Calculated properties

| Compound | Space group | Theory | Result |
|---|---|---|---|
| RuAuAl$_2$ | #65 | r²SCAN | unsigned quadrupole coupling constant (QCC) of Al 7.04 MHz; Al NQR frequency ν$_{NQR}$ (highest line) 1.94 MHz |
| C$_{28}$H$_{30}$N$_4$O$_2$S$_2$ | #2 | r²SCAN+rVV10 | unsigned quadrupole coupling constant (QCC) of S 35.9 MHz; S NQR frequency ν$_{NQR}$ (highest line) 19.1 MHz |
| La2AlSi2 | P4/mbm | r²SCAN | unsigned quadrupole coupling constant (QCC) of Al 6.10 MHz; Al NQR frequency ν$_{NQR}$ (highest line) 1.83 MHz; EFG V$_{zz}$ (Si) -3.98 ×10²¹ V/m²; η$_Q$(Si) 0.09 |
| ScPd$_4$Cu | #12 | r²SCAN | unsigned quadrupole coupling constant (QCC) of Cu 20.8 MHz; Cu NQR frequency ν$_{NQR}$ (highest line) 10.9 MHz |
| CaNiRhSi$_2$ | #119 | r²SCAN | unsigned quadrupole coupling constant (QCC) of Ni 4.08 MHz; Ni NQR frequency ν$_{NQR}$ (highest line) 2.04 MHz; EFG V$_{zz}$ (Rh) -3.38 ×10²¹ V/m²; η$_Q$(Rh) 0.00; EFG V$_{zz}$ (Si) -1.36 ×10²¹ V/m²; η$_Q$(Si) 0.83 |
| Y6MnAl2 | P-62m | r²SCAN | unsigned quadrupole coupling constant (QCC) of Al 12.3 MHz; Al NQR frequency ν$_{NQR}$ (highest line) 3.69 MHz |
| RbNa(SH)2 | I4/m | r²SCAN | unsigned quadrupole coupling constant (QCC) of Na 1.50 MHz; Na NQR frequency ν$_{NQR}$ (highest line) 0.751 MHz; EFG V$_{zz}$ (H) 2.11 ×10²¹ V/m²; η$_Q$(H) 0.01; unsigned quadrupole coupling constant (QCC) of H 0.146 MHz; H NQR frequency ν$_{NQR}$ (highest line) 0.110 MHz |
| LaNiGa2Al4 | P4/mmm | r²SCAN | unsigned quadrupole coupling constant (QCC) of Ni 0.917 MHz; Ni NQR frequency ν$_{NQR}$ (highest line) 0.459 MHz; EFG V$_{zz}$ (Ga) 0.37 ×10²¹ V/m²; η$_Q$(Ga) 0.00; unsigned quadrupole coupling constant (QCC) of Ga 1.54 MHz; Ga NQR frequency ν$_{NQR}$ (highest line) 0.768 MHz |
| Hf$_5$Zr$_2$N$_2$ | #12 | r²SCAN | unsigned quadrupole coupling constant (QCC) of N 0.166 MHz; N NQR frequency ν$_{NQR}$ (highest line) 0.151 MHz |
| Cs$_2$VW$_3$O$_{12}$ | #166 | r²SCAN+U | unsigned quadrupole coupling constant (QCC) of V 11.1 MHz; V NQR frequency ν$_{NQR}$ (highest line) 2.38 MHz; EFG V$_{zz}$ (W) -36.2 ×10²¹ V/m²; η$_Q$(W) 0.19 |
| RbBiCl$_{14}$ | #1 | r²SCAN+rVV10 | unsigned quadrupole coupling constant (QCC) of Bi 175 MHz; Bi NQR frequency ν$_{NQR}$ (highest line) 28.6 MHz |
| thorium nitride bromide | #129 | r²SCAN+rVV10 | unsigned quadrupole coupling constant (QCC) of N 0.292 MHz; N NQR frequency ν$_{NQR}$ (highest line) 0.219 MHz; EFG V$_{zz}$ (Br) -2.40 ×10²¹ V/m²; η$_Q$(Br) 0.00; unsigned quadrupole coupling constant (QCC) of Br 17.9 MHz; Br NQR frequency ν$_{NQR}$ (highest line) 8.95 MHz |
| Cu$_2$Cr$_3$NbS$_8$ | #5 | r²SCAN | unsigned quadrupole coupling constant (QCC) of Nb 8.54 MHz; Nb NQR frequency ν$_{NQR}$ (highest line) 1.39 MHz |
| Sn2TeI2 | R-3m | r²SCAN+rVV10 | unsigned quadrupole coupling constant (QCC) of I 24.3 MHz; I NQR frequency ν$_{NQR}$ (highest line) 7.28 MHz |
| K3NiO2 | P41212 | r²SCAN | unsigned quadrupole coupling constant (QCC) of O 2.56 MHz; O NQR frequency ν$_{NQR}$ (highest line) 0.759 MHz |
| SrInSnBi | #47 | r²SCAN+rVV10 | unsigned quadrupole coupling constant (QCC) of Bi 503 MHz; Bi NQR frequency ν$_{NQR}$ (highest line) 82.1 MHz |